[MS1] ordered Cd0.25Zn0.75S in Amm2, #38, biaxial ε_∥ = +1.6%, (001) plane: V/N = 21.5 Å³ per atom
[HISS] Ga6Se5S in P3m1, #156: calculated smallest valence-to-conduction band gap at the same k-point = 2.283 eV
[PBEsol+D3] HgMg3Se3Te in P3m1, -1.2% biaxial strain in the (11-20) plane: strain energy per atom = 1.582 meV per atom, ⟨σ_∥⟩ (tension positive) = -0.595 GPa
[PBEsol] Li5H4F in R-3m: heat of formation = -0.94 eV per atom
[PET-MAD-S 1.6 (machine-learned potential)] In3GaP3As in Cm, #8, biaxial ε_∥ = +1.2%, (001) plane: wavenumber of the lowest-lying optical phonon at the Brillouin zone centre (negative if imaginary) = 54.94 cm⁻¹
[rev-vdW-DF2] Hf3Sn in Pm-3n, #223: heat of formation = -0.23 eV per atom
[HSE12] A15 V3Al: density of states within about 0.2 eV of the Fermi energy = 0.543 states/eV per atom, spin polarization around the Fermi energy = -63.39 %, maximum site-projected spin moment = 0.534 Bohr magnetons
[HSE06] strontium fluorotitanate in R-3m, #166: V/N = 13.2 Å³ per atom
[r2SCAN+D3(BJ)] magnesium metatitanate in Cmcm, #63: average electron effective mass = 1.19 m₀
[PBEsol] Y2CF2 in P-3m1, #164: V/N = 14.4 Å³ per atom
[r²SCAN] Ca3AsBr3 in Pm-3m, #221: heat of formation = -2.13 eV per atom
[MACE-MPA-0 (machine-learned potential)] Sc2SnSe in R-3m, on the lattice of Sc2GeSe (remark: without LO-TO splitting): highest Γ-point phonon frequency = 238 cm⁻¹
[r²SCAN] scandium dioxide in C2/m, #12, -1.5% [100] uniaxial strain (remark: without LO-TO splitting): highest Γ-point phonon frequency = 969 cm⁻¹
[r²SCAN] Rh2In2Sn in P-3m1, #164, +3% biaxial strain parallel to (0001), zero out-of-plane strain: average nearest-neighbor distance = 2.769 Å, shortest Rh nearest-neighbour distance = 2.765 Å, maximum first-shell bond length around rhodium = 3.079 Å
[PBEsol] Y2N in R-3m: V/N = 20.3 Å³ per atom
[HSE06] CdBe3Se3Te in R3m, #160: wavenumber of the lowest-lying optical phonon at the Brillouin zone centre (negative if imaginary) = 78.06 cm⁻¹
[r2SCAN+rVV10] SrPbO2 in Pmc21, #26: calculated band gap = 1.72 eV
[PBEsol] TlNbO4 in P2/c, #13: Voigt–Reuss–Hill shear modulus = 46.62 GPa, E_Hill = 126.2 GPa, ν (Hill average) = 0.353, isotropic aggregate V_P = 5.122 km/s, polycrystalline transverse sound velocity = 2.440 km/s
[PBEsol] Cd2Hg4STe5 in P3m1, #156 (remark: without LO-TO splitting): highest Γ-point phonon frequency = 261 cm⁻¹
[WC] CsLuO2 in P63/mmc, #194: average electron effective mass = 0.44 m₀
[PET-MAD-S 1.6 (machine-learned potential)] Ta2Nb7 in C2/m, #12, biaxial ε_∥ = -1%, (100) plane: wavenumber of the lowest-lying optical phonon at the Brillouin zone centre (negative if imaginary) = 72.70 cm⁻¹
[HSE06] MoCr7 in I4/mmm, #139, biaxial ε_∥ = +1%, (001) plane: wavenumber of the lowest-lying optical phonon at the Brillouin zone centre (negative if imaginary) = 46.34 cm⁻¹
[HSE06] ZrTaIrSi2 in F222, #22 (remark: doubtful: it relaxed to a cell whose proportions differ from the given one's by over 8%): calculated band gap = 0.00 eV
[LDA] Y2Ir3Cu in R-3m: V/N = 16.6 Å³ per atom